Calculated properties

r2SCAN+rVV10 predicts that one H2S molecule on free-standing graphene with a six-atom hole (one ring) (remark: r2SCAN+rVV10 missed its lab check on the few such cases measured; one such state, which may not be the lowest) has an energy relative to the free gas (dissociated and chemisorbed) of -9.22 eV. RPBE-D3(0) on r2SCAN+rVV10 geometries gives one Ne atom on free-standing monolayer 1H-MoS2 with a vacancy of one Mo and all its six S neighbours (remark: r2SCAN+rVV10 missed its lab check on the few such cases measured; the empty opening is metastable; partly strain, at r2SCAN+rVV10's lattice constant) an energy relative to the free gas (at the transition state for passing through) of 0.45 eV and a barrier to pass through the sheet from its physisorption well of 0.51 eV.